Calculated properties

* Ag-Au-In-Bi compound AgAu7In2Bi2 (No. 12): DFT (r2SCAN) average QTAIM charge of Ag 0.30 e, average QTAIM charge of Au -0.38 e, average QTAIM charge of In 0.70 e, average QTAIM charge of Bi 0.47 e
* Ba5Cd2Sb4O2 (No. 12): r²SCAN+rVV10 average QTAIM charge of Ba 1.36 e, average QTAIM charge of Cd 0.20 e, average QTAIM charge of Sb -1.07 e, average QTAIM charge of O -1.46 e
* Ta5Si3N (No. 193): DFT (r2SCAN) average QTAIM charge of Ta 1.11 e, average QTAIM charge of Si -1.28 e, average QTAIM charge of N -1.74 e
* NiPtO4 (Cmmm): r²SCAN+U average QTAIM charge of Ni 1.48 e, average QTAIM charge of Pt 1.95 e, average QTAIM charge of O -0.86 e
* Fe2Cl13 (P-1): r²SCAN+U+rVV10 average QTAIM charge of Fe 1.60 e, average QTAIM charge of Cl -0.25 e
* Pt-Ag-Au compound Pt2Ag2Au3 (No. 12): DFT (r2SCAN) average QTAIM charge of Pt -0.15 e, average QTAIM charge of Ag 0.28 e, average QTAIM charge of Au -0.09 e
* Mg-Cu-Au compound Mg8CuAu2 (No. 12): DFT (r2SCAN) average QTAIM charge of Mg 1.43 e, average QTAIM charge of Cu -3.67 e, average QTAIM charge of Au -3.87 e
* lanthanum yttrium antimonide La3YSb2 (No. 71): r²SCAN+rVV10 average QTAIM charge of La 1.00 e, average QTAIM charge of Y 0.87 e, average QTAIM charge of Sb -1.93 e
* strontium platinum nitride Sr4PtN (No. 15): DFT (r2SCAN) average QTAIM charge of Sr 1.14 e, average QTAIM charge of Pt -2.49 e, average QTAIM charge of N -2.05 e
* tantalum nickel germanide Ta2NiGe (No. 11): DFT (r2SCAN) average QTAIM charge of Ta 1.12 e, average QTAIM charge of Ni -1.13 e, average QTAIM charge of Ge -1.11 e
* Y-Ru-Pt compound Y3RuPt2 (No. 123): DFT (r2SCAN) average QTAIM charge of Y 1.67 e, average QTAIM charge of Ru -1.63 e, average QTAIM charge of Pt -1.68 e
* Co2NiGe (I4/mmm): DFT (r2SCAN) average QTAIM charge of Co 0.11 e, average QTAIM charge of Ni -0.17 e, average QTAIM charge of Ge -0.05 e
* C13H18N4O2 (No. 2): r²SCAN+rVV10 average QTAIM charge of C 0.34 e, average QTAIM charge of H 0.06 e, average QTAIM charge of O -1.19 e, average QTAIM charge of N -0.80 e
* Y3AlGe2 (Pnma): DFT (r2SCAN) average QTAIM charge of Y 1.48 e, average QTAIM charge of Al 0.31 e, average QTAIM charge of Ge -2.38 e
* TeSO4 (No. 15): r²SCAN+rVV10 average QTAIM charge of Te 2.42 e, average QTAIM charge of S 2.48 e, average QTAIM charge of O -1.23 e
* indium hafnium fluoride In3HfF9 (No. 9): DFT (r2SCAN) average QTAIM charge of In 1.33 e, average QTAIM charge of Hf 2.92 e, average QTAIM charge of F -0.77 e
* CuInTe2 (I-42d): r²SCAN+rVV10 average QTAIM charge of Cu 0.21 e, average QTAIM charge of In 0.79 e, average QTAIM charge of Te -0.50 e
* NiPt4Cu (P4/mmm): DFT (r2SCAN) average QTAIM charge of Ni 0.50 e, average QTAIM charge of Pt -0.23 e, average QTAIM charge of Cu 0.41 e
* titanium phosphide Ti5P3 (No. 193): DFT (r2SCAN) average QTAIM charge of Ti 1.17 e, average QTAIM charge of P -1.95 e
* Sc-Mn-Al compound Sc6Mn5Al7 (No. 193): DFT (r2SCAN) average QTAIM charge of Sc 1.41 e, average QTAIM charge of Mn -1.05 e, average QTAIM charge of Al -0.46 e
* Ni7B3 (P63mc): DFT (r2SCAN) average QTAIM charge of Ni 0.08 e, average QTAIM charge of B -0.19 e
* Zr3Ir2PdZnAl2 (No. 38): DFT (r2SCAN) average QTAIM charge of Zr 1.67 e, average QTAIM charge of Ir -2.69 e, average QTAIM charge of Pd -2.41 e, average QTAIM charge of Zn -0.12 e, average QTAIM charge of Al 1.45 e
* FeAl(BO3)2 (R-3): r²SCAN+U average QTAIM charge of Fe 2.02 e, average QTAIM charge of Al 2.61 e, average QTAIM charge of B 2.43 e, average QTAIM charge of O -1.58 e
* magnesium fluoroborate (No. 12): r²SCAN+rVV10 average QTAIM charge of Mg 1.82 e, average QTAIM charge of B 2.53 e, average QTAIM charge of F -0.86 e